RhCo (space group P3m1), +2.4% biaxial strain in the (0001) plane by MACE-MPA-0 (machine-learned potential) -> energy relative to the unstrained cell 20.51 meV/atom, mean in-plane stress, positive in tension 9.977 GPa
ordered Pt$_{2}$Ge$_{0.25}$Si$_{0.75}$ (space group P2/m), +1% biaxial strain in the (001) plane by rSCAN (remark: doubtful: it includes the strain energy of another functional's geometry) -> energy relative to the unstrained cell 0.269 meV/atom
GeSi3O8 (space group Cmmm), +1.6% biaxial strain in the (001) plane, other dimensions held by rigid-ion Morse (force field) -> energy relative to the unstrained cell 7.679 meV/atom, mean in-plane stress, positive in tension 8.418 GPa
Ge2SbGaTe5 (space group P3m1), +3% biaxial strain in the (0001) plane, other dimensions held by LDA -> energy relative to the unstrained cell 16.12 meV/atom, mean in-plane stress, positive in tension 3.007 GPa
CeNi4Cd (space group F-43m), -1.5% uniaxial strain along [001] by PBE -> energy relative to the unstrained cell 1.132 meV/atom, uniaxial stress, positive in tension -1.618 GPa
O6 Si2 Ti1 (space group C222), +1% biaxial strain in the (001) plane by rigid-ion Morse (force field) -> energy relative to the unstrained cell 1.130 meV/atom, mean in-plane stress, positive in tension 1.164 GPa
Cs$_{2}$SnI$_{6}$ (cesium tin(IV) iodide) (space group Fm$\bar{3}$m), -1% biaxial strain in the (110) plane by PBE+D3 -> energy relative to the unstrained cell 0.688 meV/atom, mean in-plane stress, positive in tension -0.240 GPa
Mo2 Pt6 W1 (space group C2/m), -1.6% uniaxial strain along [001] by EAM (force field) -> energy relative to the unstrained cell 1.789 meV/atom, uniaxial stress, positive in tension -2.444 GPa